dissociation of adsorbed Ru(CH3C(CH)C(CH2)CH3)(CO)3 into adsorbed Ru(CO)3 and adsorbed CH3C(CH)C(CH2)CH3 on Ru(0001) | harmonic transition-state theory on rev-vdW-DF2 (remark: this method missed its lab check on barriers) | log10 k_fwd (s⁻¹) at 200 °C: 11.8 | log10 k_fwd (s⁻¹) at 300 °C: 12.0 | log10 k_fwd (s⁻¹) at 400 °C: 12.1 | log10 of the reverse rate constant in s⁻¹ at 300 °C, per site at unit coverages: 7.2
reaction MoCp(CO)2* → Mo(CO)2* + (Cp)* on Mo(110) | harmonic transition-state theory on rev-vdW-DF2 (remark: this method missed its lab check on barriers; a much lower path may exist; DFT didn't follow the whole path) | log10 k_fwd (s⁻¹) at 200 °C: -4.0 | log10 k_fwd (s⁻¹) at 300 °C: -1.1 | log10 k_fwd (s⁻¹) at 400 °C: 1.0 | log10 of the reverse rate constant in s⁻¹ at 300 °C, per site at unit coverages: 4.1
the reaction CCHCHCCCH2CC* → CCHCHCCCHCC* + H* on Ir(211) | harmonic transition-state theory on rev-vdW-DF2 (remark: this method missed its lab check on barriers) | log10 k_fwd (s⁻¹) at 200 °C: 3.6 | log10 k_fwd (s⁻¹) at 300 °C: 5.3 | log10 k_fwd (s⁻¹) at 400 °C: 6.5 | log10 of the reverse rate constant in s⁻¹ at 300 °C, per site at unit coverages: 4.3
the reaction Si2H6* + I* → SiH3SiH2* + HI* on Si-terminated hexagonal MoSi2(10-11) | harmonic transition-state theory on optB88-vdW//rev-vdW-DF2 (remark: the same calculation in rev-vdW-DF2 missed its lab check on barriers; the surface itself rearranges) | log10 of the forward reaction rate per site in s⁻¹ at unit coverages and 200 °C: -4.2 | log10 of the forward reaction rate per site in s⁻¹ at unit coverages and 300 °C: -1.4 | log10 of the forward reaction rate per site in s⁻¹ at unit coverages and 400 °C: 0.5
CH3* + O* → CH2* + OH* step on the (211) surface of Rh | harmonic transition-state theory on optB88-vdW//rev-vdW-DF2 (remark: the same calculation in rev-vdW-DF2 missed its lab check on barriers) | log10 of the forward reaction rate per site in s⁻¹ at unit coverages and 200 °C: 0.7 | log10 of the forward reaction rate per site in s⁻¹ at unit coverages and 300 °C: 2.7 | log10 of the forward reaction rate per site in s⁻¹ at unit coverages and 400 °C: 4.1 | log10 of the reverse rate constant in s⁻¹ at 300 °C, per site at unit coverages: 1.1
the reaction cyclo[CH(SiCl)CHCHCHCH]* → (Cp)* + SiCl* on Ni-terminated δ-Ni2Si(100) (axes b < a < c) | harmonic transition-state theory on r2SCAN+rVV10//rev-vdW-DF2 (remark: the same calculation in rev-vdW-DF2 missed its lab check on barriers) | log10 k_fwd (s⁻¹) at 200 °C: 6.4 | log10 k_fwd (s⁻¹) at 300 °C: 7.7 | log10 k_fwd (s⁻¹) at 400 °C: 8.6 | log10 of the reverse rate constant in s⁻¹ at 300 °C, per site at unit coverages: 9.1
reaction WCp2* → W(cyclo[CCHCHCHCH])(Cp)* + H* on W(110) | harmonic transition-state theory on RPBE//rev-vdW-DF2 | log10 k_fwd (s⁻¹) at 200 °C: 9.7 | log10 k_fwd (s⁻¹) at 300 °C: 10.3 | log10 k_fwd (s⁻¹) at 400 °C: 10.7 | log10 of the reverse rate constant in s⁻¹ at 300 °C, per site at unit coverages: 2.1
MoCl5* → MoCl4* + Cl* on I-precovered, Si-terminated Mo3Si(110) (5.2 I/nm²), 1.35 nm² of surface per periodic cell | harmonic transition-state theory on RPBE//rev-vdW-DF2 (remark: an adsorbed state may be short-lived; may be too fast, as any rise to the separated fragments isn't counted) | log10 k_fwd (s⁻¹) at 200 °C: 12.0 | log10 k_fwd (s⁻¹) at 300 °C: 12.2 | log10 k_fwd (s⁻¹) at 400 °C: 12.3